Computed values

According to DFT (r2SCAN), CdZr2TeO8 [Cmmm] has a convex hull distance ΔE_hull of 32 meV per atom, a cohesive energy (E_coh) of 5.55 eV/atom, a density of 6.01 g/cm^3 and an energy of formation including the spin-orbit interaction of -2.428 eV/atom.

At the DFT (r2SCAN) level, Sc3NS2 [P-3m1] shows a mean atomic volume of 15.4 Å³/atom.

At the DFT (r2SCAN) level, Sr5Cu2N4 [P4/ncc] shows a mean Bader charge on strontium atoms of 1.40 e, a mean Bader charge on copper atoms of 0.02 e and a mean Bader charge on nitrogen atoms of -1.76 e.

At the DFT (r2SCAN) level, the 121Sb Mössbauer spectrum of Li4Mn3Sb(PO4)4 [P1] shows a δIS (Sb, rel. to InSb) of -6.95 mm/s, an e²qQ for Sb of 25.43 mm/s, a principal component of the electric field gradient at the antimony site of -58.0 ×10²¹ V/m² and an asymmetry parameter η of the Sb EFG tensor of 0.51.

According to r2SCAN+rVV10, NaTlZn2Br6 [C2/c] has a normalized first moment of the occupied Br 4p projected density of states about the VBM of -1.90 eV.

According to DFT (r2SCAN), W6Fe6C [Fd-3m] has a mean Bader charge on tungsten atoms of 0.43 e, a mean Bader charge on iron atoms of -0.13 e and a mean Bader charge on carbon atoms of -1.76 e.

According to r2SCAN + spin-orbit coupling, Pb4MgTi2WO12 [I4/mmm] has a SOC-induced valence-band spin splitting of 0.00 meV, a valence-band spin-splitting strength αv of 0.00 eV Å, a SOC-induced conduction-band spin splitting of 0.00 meV and a CB spin-splitting coefficient α of 0.00 eV Å.

According to DFT (r2SCAN), Zn4In2Ga5 [C2/m] has a reflectance at a wavelength of 450 nm of 82 %, a reflectance at a wavelength of 550 nm of 81 %, a reflectance at a wavelength of 633 nm of 82 % and a reflectance at a wavelength of 650 nm of 82 %.